Simulation summary

r2SCAN+rVV10 run on a-Si3N4 surface bearing 4.3 NH2 groups and 4.3 NH groups per nm², tetrakis(dimethylamido)hafnium adsorbed on a full inhibitor layer of pinacolborane (bound by HBpin + H* → BC6H12O2* + H2; 1.7 per nm²), less one molecule per cell,, 1.16 nm² periodic slab model (remark: not checked against measurements; crowded by its periodic images; one patch of a glass that a learned potential made; the slab has a lower form) finished: energy of molecular adsorption, with negative values meaning bound = -1.30 eV
r2SCAN+rVV10 run on bare TiN(100), H2 adsorbed on a full inhibitor layer of pivalic acid (bound by tBuCOOH → C5H9O2* + ½ H2; 3.9 per nm²), 1.78 nm² cell (remark: this method missed its lab check on layers' densities and losses; the reference surface relaxed to a lower form) finished: energy of molecular adsorption, with negative values meaning bound = -0.22 eV